a (101) superlattice of rutile TiO2 and GeO2 (1 and 3 cation planes in turn, stress-free, space group P21/c) was studied in r²SCAN+rVV10 (remark: not checked against measurements), where its O contribution to the valence band maximum equals 0.99, its Ti-projected weight of the conduction band edge equals 0.80, its Ge-projected weight of the conduction band edge equals 0.12 and its O-projected weight of the conduction band edge equals 0.08. Within r²SCAN+rVV10, perovskite BaZrO3 with 1 Ce for Zr in 8 formula units (stress-free, space group R-3) (remark: not checked against measurements) is found to have an O contribution to the valence band maximum of 0.86, a Ce contribution to the valence band maximum of 0.11 and a Ce-projected weight of the conduction band edge of 1. Within r²SCAN+rVV10, perovskite BaTiO<sub>3</sub> with 2 K for Ba and 2 Nb for Ti per 8 formula units (one special quasirandom structure, stress-free, monoclinic Cm) (remark: not checked against measurements) is found to have an O contribution to the valence band maximum of 0.99, a Nb-projected weight of the conduction band edge of 0.43, a Ti-projected weight of the conduction band edge of 0.42 and an O-projected weight of the conduction band edge of 0.13. Within r²SCAN+rVV10, perovskite BaZrO3 with 2 Sn for Zr in 8 formula units (one quasi-random cell, stress-free, space group P4/mmm) (remark: not checked against measurements; its symmetry isn't settled) is found to have an O contribution to the valence band maximum of 0.99, a Zr-projected weight of the conduction band edge of 0.90 and a Ba-projected weight of the conduction band edge of 0.05. CaTiO<sub>3</sub> in the perovskite structure with 1 Na and 1 Nb substituting for Ca and Ti, respectively, per 8 f.u. (one SQS supercell relaxed to zero stress, P1 symmetry) was studied in r²SCAN+rVV10 (remark: not checked against measurements), where its O contribution to the valence band maximum equals 0.95, its Ti-projected weight of the conduction band edge equals 0.79, its Nb-projected weight of the conduction band edge equals 0.14 and its O-projected weight of the conduction band edge equals 0.05.